First-principles data

compound, space group, functional, formation energy [eV/atom]
Sn2GeOsS4, P1, r2SCAN meta-GGA, -0.35
ScYH2O2, P-4m2, r2SCAN meta-GGA, -2.42
Cd2SeS, P3m1, r2SCAN meta-GGA, -0.78
Ag5TlSe, P4/nmm, rev-vdW-DF2, -0.08